DFT results

According to r²SCAN+rVV10, Zr4CoPd (P4/mcc) has an energy of formation of -0.3 eV per atom.